With r²SCAN ΔSCF on r²SCAN+rVV10 geometries, we obtain for an F atom (bonded to Hf; accepting an H bond from N; F-Hf 1.98 Å; one of 3 alike) of intact adsorbed HfF4 on NH2/NH-terminated a-Si3N4 (4.3 NH2 nm⁻², 4.3 NH nm⁻²) (adsorbed at a surface density of 0.86 × 10¹⁴ per cm²) (remark: not checked against measurements; one small patch, and a learned potential made the glass; the surface is metastable, as it has a lower form) a core-level F 1s binding-energy shift (relative to F bonded to Hf in gaseous HfF4) of -4.19 eV, an initial-state part of the F 1s shift (relative to F bonded to Hf in gaseous HfF4) of -2.74 eV and a final-state (screening) part of the F 1s shift (relative to F bonded to Hf in gaseous HfF4) of -1.45 eV.

With CCSD(T)//ωB97X-D3(BJ), we obtain for the gas-phase dissociation AlEtCl2 → AlEtCl + Cl (remark: not checked against measurements) a bond dissociation energy at 0 K of 5.11 eV.

With ωB97M-V/C-PCM//B3LYP-D4, we obtain for Si-C cleavage by HF(aq) in Si(OH)3-CH2SiH3 (cluster model for SiC or SiCO) (1 further explicit water, etchant at 1 mol/L, dissociative path) (remark: this method missed its lab check; the change with temperature is unreliable) a log10 of the Eyring rate per bond in s⁻¹ (80 °C, 1 mol/L of etchant) of -13.2.

With r²SCAN+rVV10, we obtain for wurtzite-type GaN with magnesium substituted on 12.5% and silicon on 12.5% of the cation sites (cell and ions relaxed to zero stress, single Ga36Mg6Si6N48 SQS cell) a mean Born effective charge of Ga (perpendicular to c) of 2.63 e, a mean Born effective charge of Ga (along c) of 2.76 e, a mean Born effective charge of Si (perpendicular to c) of 3.15 e, a mean Born effective charge of Si (along c) of 3.22 e, a mean Born effective charge of Mg (perpendicular to c) of 1.86 e and a mean Born effective charge of Mg (along c) of 1.99 e.

Calculations on the gas-phase reaction Ru(tBu-amd)2(CO)2 + NH3 → Ru(NH2)(tBu-amd)(CO)2 + HtBu-amd (tBu-amd: N,N'-di-tert-butylacetamidinato) with transition-state theory on PBE0-D3(BJ) (remark: not checked against measurements; the saddle lies below the separated products; the barrier from the reactants' complex may be much higher) yield a log10 of the rate per molecule in s⁻¹ under 100 Pa of the co-reactant (200 °C) of -5.5, a log10 of the rate per molecule in s⁻¹ under 100 Pa of the co-reactant (300 °C) of -4.2 and a log10 of the rate per molecule in s⁻¹ under 100 Pa of the co-reactant (400 °C) of -3.3.

Calculations on the appearance of Cl⁺ from gaseous TiClBr3 under electron impact (co-products: TiBr3 + 2 e⁻) with B2GP-PLYP-D3(BJ)//ωB97X-D3(BJ) (remark: not checked against measurements) yield a thermochemical threshold energy at 0 K of 17.02 eV.

With scalar-relativistic r²SCAN, we obtain for the Be–Ru pair (neutral atoms, isolated) (energetically lowest electronic state obtained) a highest occupied orbital energy (0.4 Å apart) of -5.58 eV, a highest occupied orbital energy (0.45 Å apart) of -5.26 eV, a highest occupied orbital energy (0.5 Å apart) of -4.98 eV, a highest occupied orbital energy (0.6 Å apart) of -4.63 eV, a highest occupied orbital energy (0.7 Å apart) of -4.39 eV and a highest occupied orbital energy (0.8 Å apart) of -4.16 eV.

Calculations on a substrate-free HfO2 film with a thickness of 8 cation layers, cut parallel to the (101) plane of the polar Pca21 crystal (c as the polar axis, 1×2 slab, 1 O²⁻ removed from the negative side and placed on the positive side in each 73 Å² cell) with r²SCAN+rVV10 (remark: not checked against measurements) yield a spacing between cation layers 7 and 8 (counted from the polarization's positive face) of 1.659 Å.

With r²SCAN+rVV10, we obtain for a shorted capacitor of tetragonal (P4mm) PbTiO3 (001) between SrO-ended SrVO3(001) electrodes (17 cation planes thick, ending in TiO2, cubic perovskite SrVO3 strained to fit the film, abrupt single-domain model) (remark: not checked against measurements; carriers spilled into the film in r2SCAN+rVV10, so barriers and fields reflect a pinned band edge, not the interface) an out-of-plane zero-field polarization of the structure in the film's middle of 65.7 μC/cm².

Calculations on an isolated pair of neutral N and P atoms (lowest electronic state found, relative to the separate atoms) with scalar-relativistic MP2 (remark: not checked against measurements) yield an interaction energy (0.1 Å apart) of 7977.6 eV, an interaction energy (0.125 Å apart) of 5607.5 eV, an interaction energy (0.15 Å apart) of 4151.7 eV, an interaction energy (0.2 Å apart) of 2516.5 eV, an interaction energy (0.25 Å apart) of 1632.4 eV and an interaction energy (0.3 Å apart) of 1093.6 eV.

Calculations on stepped Ir(211) with one Ir atom at a depth of 4.6 Å replaced by O (oxygen relaxes away from the ideal site) with BEEF-vdW on rescaled rev-vdW-DF2 geometries (remark: the same calculation in rev-vdW-DF2 missed its lab check on pure metals) yield a substitution energy (O taken from gaseous H2O minus H2, Ir returned to solid Ir) of 4.20 eV.

Calculations on gaseous InMe3(NCMe)⁺ (doublet, cation of: (acetonitrile)trimethylindium) with ωB97X-D3(BJ) yield a Hirshfeld charge on the In atom of 0.67 e, a least positive Hirshfeld charge on one methyl ligand of -0.07 e, a most positive Hirshfeld charge on one methyl ligand of 0.19 e, a Hirshfeld charge on the acetonitrile ligand of 0.28 e, a Hirshfeld spin population on the In atom of 0.12 and a lowest Hirshfeld spin population on one methyl ligand of 0.04.